* C₁₆H₂₀ClNO₂ [P1̄, #2]: r²SCAN+rVV10 shifted to the HSE06 gap 589 nm refractive index for polarization 42° off the c-axis 1.60, n (λ = 589 nm, E at 29° to b) 1.77, refractive index at 589 nm for light polarized at 36° to a 1.84
* ZnC₄N₄H₂S₆ [Pbcn, #60]: r²SCAN+rVV10 shifted to the HSE06 gap refractive index along the a axis at 589 nm 2.37, n (E ∥ b, λ = 589 nm) 2.15, refractive index at 589 nm for light polarized along c 1.95
* ordered KI₀.₅Cl₀.₅ [R3̄m, #166]: r²SCAN+rVV10 shifted to the HSE06 gap refractive index for 589 nm light polarised normal to the c axis 1.68, refractive index at 589 nm for light polarized along c 1.69
* Ba4Ti11O26 [P1]: r²SCAN shifted to the HSE06 gap n (λ = 589 nm, E at 16° to b) 2.18, refractive index at 589 nm for light polarized at 5° to a 2.18, refractive index at 589 nm approximately along c* 2.25
* AcH₂At [P3̄m1, #164]: r²SCAN shifted to the HSE06 gap + SOC refractive index for 589 nm light polarised normal to the c axis 2.43, refractive index at 589 nm for light polarized along c 2.48
* PuGeF₇ [P2₁, #4]: r²SCAN shifted to the HSE06 gap refractive index at 589 nm for light polarized at 28° to a 1.49, n (E ∥ b, λ = 589 nm) 1.49, 589 nm refractive index for polarization 39° off the c-axis 1.51
* Fe₁₄O₁₅ [P1̄, #2]: r²SCAN+U shifted to the HSE06 gap 589 nm refractive index for polarization 57° off the c-axis 1.71, n (λ = 589 nm, E at 47° to b) 2.32, 589 nm refractive index for polarization 41° off the c-axis 2.54
* IrRhHf₂As₂ [Pm, #6]: r²SCAN shifted to the HSE06 gap 589 nm refractive index for polarization 20° off the c-axis 4.23, refractive index at 589 nm for light polarized at 10° to a 4.24, n (E ∥ b, λ = 589 nm) 4.24